Within r2SCAN meta-GGA, Zn at the Σ27(115)[1-10] STGB in fcc Cu (solute on the Cu site 2.6 Å away from the interface plane, boundary area of 1.00 nm² per solute atom) (remark: this method missed its lab check) is found to have a dopant or impurity segregation energy, bulk Cu substitutional site as zero (negative if trapped) of -0.01 eV. Within r2SCAN meta-GGA, a chromium interstitial defect (Cr_i) in ordered Mg0.25Zn0.75Se (P-43m) (ordered phase of the alloy) is found to have a shortest Cr–Se separation, defect charge +2 of 2.68 Å and a shortest Cr–Se separation, defect charge +1 of 2.49 Å. An O atom (of a hydroxyl; neighbours Ga at 2.03 Å (which has 5 O), In at 2.08 Å (4 O); H at 0.981 Å; 0.98 Å from the defect) at interstitial H (charge +1; as a hydroxyl; nearest metals Ga at 2.4 Å, In at 2.7 Å, Ga at 2.8 Å, Zn at 2.9 Å and In at 3.5 Å) in amorphous InGaZnO4 of low density (5.53 g/cm³) (1 eV broadening, energy scale calibrated to ZnO's measured peak) was studied in r2SCAN with a full core hole (remark: not checked against measurements; a learned potential made the glass), where its O K-edge XAS peak cross-section (1st of 3 peaks) equals 0.32 Mb, its σ_peak (O K-edge, 2nd of 3 peaks) equals 1.48 Mb and its O K-edge absorption cross section at the 3rd of 3 peaks equals 0.47 Mb. SiHBr2(a) → SiHBr(a) + Br(a) on the Si-terminated (110) face of Mo5Si3 was studied in rev-vdW-DF2 (remark: this method missed its lab check), where its activation barrier relative to the adsorbed reactant equals 0.78 eV. Within r2SCAN+rVV10, the reaction LaBr2* + Cl* + HBr(g) → LaBr3* + HCl(g) at a top La atom (originally bonded to 8 Cl) on LaCl3(10-10) facet (cell area 1.96 nm²) (remark: not checked against measurements) is found to have a ΔE of ligand uptake of -0.02 eV. Within r2SCAN+rVV10, a Cl atom (bonded to 3 Rh of the surface; one of 2 alike) of reacted GaCl3 (split into ClGa (on Rh) and 2 × Cl (on Rh)) on pristine Rh(111) (surface coverage 1.01 nm⁻²) (remark: other products may be lower) is found to have a shortest adsorbate–surface Cl–Rh distance of 2.41 Å, a maximum bond length r_max(Cl–Rh_surf) of 2.43 Å and a height relative to the topmost heavy atom of the surface before adsorption of 1.9 Å. Within HSE06 on r2SCAN geometries, a Ga atom (bonded to 4 O at 1.84 to 1.89 Å) in non-crystalline Ga-Zn oxide of metal composition Ga:Zn = 5:1 (non-defective cell, melt-quench realization 6) (remark: such values missed their lab check; a learned potential made the glass) is found to have a nuclear quadrupole coupling constant C_Q of ⁷¹Ga of 16.7 MHz. Within B3LYP-D4/C-PCM, the first transition state in the aqueous oxidation of the Si-Si bond of Si(OH)3-SiH2BH3⁻ (a cluster model of boron-doped silicon) by peracetic acid (3 further explicit waters, etchant at 1 mol/L, multistep oxidation; at this point: Si-O forms) is found to have an interatomic distance r(Si-Si) for the bond to the departing group of 2.350 Å, a magnitude of the imaginary wavenumber of 98 1/cm, an internuclear distance of the nascent Si–O bond of 2.315 Å and an angle between the incoming and leaving groups at the reaction center of 89 deg.